Simulation summary

MgCu2-type BaPd2 | DFT (LDA) (remark: doubtful) | average DOS within approximately ±0.2 eV of the Fermi level 0.221 states/eV per atom
VHfCN [R3m] | DFT (PBE) | average DOS within approximately ±0.2 eV of the Fermi level 0.467 states/eV per atom | average band velocity magnitude at EF 3.875 10⁵ m/s